Computed values

With DFT-r2SCAN, we obtain for a neutral Al vacancy (site 2 of 2) in Zn3Al2Sn3N8 (space group Pm) (32-atom cell, from the pure elements) a formation energy of 6.62 eV.
Calculations on Pt2Cu (space group P6_3/mmc, hexagonal) with DFT-PBEsol yield a computed band gap of 0.00 eV.
With SOGGA, we obtain for BaIn4Ge2 (space group P4_2/mnm, tetragonal) (remark: doubtful: it includes the strain energy of another functional's geometry) a formation energy of -0.22 eV/atom.
With PBEsol+DMFT, we obtain for Sr2Mn3As2O2 (space group C2/m, monoclinic) a largest lasting moment of a d shell in the paramagnet of 4.627 μB and a largest instantaneous moment of a d shell of 4.664 μB.